r²SCAN-D4//ωB97X-D3(BJ) predicts that the gas-phase dissociative ionization e⁻ + WCl5(OMe2) → WCl4(OMe2) + Cl⁺ + 2 e⁻ (remark: not checked against measurements) has a thermochemical threshold E$_{th}$(0 K) of 16.00 eV.
B2GP-PLYP-D3(BJ)//ωB97X-D3(BJ) predicts that the gas-phase reaction e + RuOCl$_{2}$ → RuOCl + Cl⁺ + 2e (remark: not checked against measurements; a ground state's spin is unsure) has a thermochemical threshold E$_{th}$(0 K) of 16.63 eV.
r²SCAN-D4//ωB97X-D3(BJ) predicts that the gas-phase dissociative electron attachment e⁻ + HMe-amd → CH3NHCNCH3 + CH3⁻ (parent molecule: N,N'-dimethylacetamidine) (remark: not checked against measurements) has a thermochemical threshold E$_{th}$(0 K) of 3.60 eV.
ωB97M-V//ωB97X-D3(BJ) predicts that the gas-phase dissociative electron attachment e⁻ + SiMeCl3 → SiCl3⁻ + CH3 (remark: not checked against measurements) has a thermochemical threshold E$_{th}$(0 K) of 1.05 eV.